First-principles data

compound	system	functional	remark	result
GaN with dual cation substitution by Mg (33.3%) and Nb (16.7%) in the layered-hexagonal (h-BN-type) phase, layers held planar	unstressed, disorder represented by a single Ga₂₄Mg₁₆Nb₈N₄₈ quasirandom cell	DFT (LDA)	not checked against measurements	lattice parameter a 3.441 Å; unit-cell parameter c 4.402 Å
Ta(NH)Cl_ad + H_ad → Ta(NH)_ad + HCl_ad on TaN(10-11) (ε phase, N-terminated)	-	harmonic transition-state theory on RPBE//rev-vdW-DF2	freeing the products takes more than this barrier; probably too high; only an estimate, as no saddle converged; a reactant or product has no intact minimum	log10 of the forward rate constant in site⁻¹ s⁻¹ at 200 °C and unit coverages -21.4; log10 of the forward rate constant in site⁻¹ s⁻¹ at 300 °C and unit coverages -15.2; log10 of the forward rate constant in site⁻¹ s⁻¹ at 400 °C and unit coverages -10.9
gas-phase ion-pair formation e⁻ + GeMe(OMe)2 → GeMe(OMe)⁺ + OCH3⁻ + e⁻	-	PBE0-D3(BJ)//ωB97X-D3(BJ)	not checked against measurements	thermodynamic threshold energy at 0 K 8.83 eV
AlN(0001), with three F for every four top Al atoms	surface Al atom (bonded to F and 3 N; 1.7 Å below the surface's top heavy atom; one of 3 alike)	r²SCAN ΔSCF on r²SCAN+rVV10 geometries	its lab check passed, but had no case like this; the slab has an unscreened polarization field	screening component of the substrate-referenced aluminum 2p3/2 binding-energy shift 0.43 eV
native cobalt oxide, modelled as wurtzite CoO(0001) with 5.7 bridging OH/nm²	reaction O-H* + Ru(EtCp)2 → O-Ru(EtCp)* + EtCpH (Ru(EtCp)2 = bis(ethylcyclopentadienyl)ruthenium) at a full inhibitor layer of acetylacetone (enol) (bound by Hacac + OH* → C5H7O2* + H2O; 2.8 per nm²), less one molecule per cell,, 1.40 nm² supercell	r²SCAN+rVV10	an unconfirmed saddle; other bonds change too	transition-state Bader charge of the reacting H atom 0.33 e; transition-state Bader charge of the reacting Ru atom 0.94 e; transition-state Bader charge of the reacting C atom -0.18 e
Ge-substituted ZrO₂ (monoclinic, P21/c) with a Ge cation fraction of 18.8%	unstressed, disorder represented by a single Zr₂₆Ge₆O₆₄ quasirandom cell	r²SCAN+rVV10	the monoclinic phase is strongly distorted	β 97.4 degrees; volume/cation 34.25 Å^3
reaction MoO2(acac)2* → MoO2(acac)* + acac* on Mo(321)	acac: acetylacetonate	optB88-vdW//rev-vdW-DF2	this method puts whole depositions too far uphill	surface reaction energy ΔE, each adsorbate in its own cell -2.14 eV
the reaction Ru(CH2CHCH2)* → Ru(CH2CCH2)* + H* on Ru(0001)	-	rev-vdW-DF2	this method missed its lab check	transition-state energy relative to the adsorbed reactant 0.58 eV
a-In–Ga–Zn–O with cation ratio In:Ga:Zn = 5:1:3	In atom (bonded to 6 O at 2.10 to 2.31 Å), no defects, quench #3	r²SCAN with semicore states	such values missed their lab check, which had only other elements; a learned potential made the glass	quadrupole coupling constant C_Q of ¹¹⁵In -232 MHz
calcium and tantalum co-doped zinc blende AlN, 33.3 at.% Ca and 16.7 at.% Ta on the cation sublattice	unstressed, disorder represented by a single Al₂₄Ca₁₆Ta₈N₄₈ quasirandom cell	HSE06 on r²SCAN+rVV10 geometries	this method missed its lab check	calculated energy gap (counting any defect levels) 1.97 eV
the reaction TiCpCl* → TiCl* + (Cp)* on Si-terminated TiSi(210) (axes b < c < a)	-	rev-vdW-DF2	this method missed its lab check; DFT didn't follow the whole path	transition-state energy relative to the adsorbed reactant 1.73 eV
SiCl₂OC(CH₃)(CHC(CH₃)(O)) on CoSi₂(111) terminated by silicon	-	rev-vdW-DF2	-	r_max(C–C), adsorbate-internal bonds 1.52 Å; longest carbon-oxygen bond length in the adsorbate 1.44 Å; oxygen–silicon bond length in the adsorbate 1.66 Å; longest silicon-chlorine bond length in the adsorbate 2.22 Å
amorphous SiO₂ with 4.1 OH/nm²	reaction Mo(cht)(CO)3 → Mo(cht)(CO)2* + CO (Mo(cht)(CO)3 = tricarbonyl(cycloheptatriene)molybdenum), 10 Pa gas pressure, 1.45 nm² cell	transition-state theory on rev-vdW-DF2//r²SCAN+rVV10	this method missed its lab check on sticking probabilities; one patch of a glass that a learned potential made; the slab has a lower form	activation energy for reaction out of the adsorbed state from the Arrhenius equation at 250 °C 1.84 eV; log k (base 10, k in s⁻¹) for the surface reaction from the adsorbed state at 250 °C -3.6; log10 k_r (reverse reaction, k_r in s⁻¹) at 250 °C 10.1; log10 of the reactive sticking probability at 250 °C -13.9
Ni in place of one Al atom in the top plane of the Al(111) surface	-	BEEF-vdW on rescaled rev-vdW-DF2 geometries	the same calculation in rev-vdW-DF2 missed its lab check on pure metals	energy of substituting an atom from ferromagnetic solid nickel for aluminum, with the removed atom going to solid aluminum -0.66 eV; segregation energy ΔE_seg referenced to a like site 4.7 Å beneath the surface (negative values favour this site) 0.14 eV
CaF2-type Al₂Pt	-	DFT-r2SCAN	not checked against measurements	percentage Al s character of the projected density of states at the Fermi level 8 %; Al p-orbital share of the PDOS at E_F 67 %; Al-d fraction of the projected DOS at the Fermi energy 1 %; percentage Pt s character of the projected density of states at the Fermi level 2 %; Pt p-orbital share of the PDOS at E_F 6 %; Pt-d fraction of the projected DOS at the Fermi energy 17 %
atomic O adsorbed on chlorinated monoclinic HfO2(-111), with 2.3 terminal Cl and 6.9 bridging Cl per nm²	coverage of 0.76 nm⁻²	r²SCAN+rVV10	a bond of the surface opens	surface deformation energy 5.47 eV; interaction term of the adsorption energy, with adsorbate and surface in their deformed geometries -9.86 eV; change in nonlocal dispersion energy on adsorption -0.01 eV; ΔE_ZPE on adsorption 0.09 eV; ω_max of the adsorbate (harmonic) 675 1/cm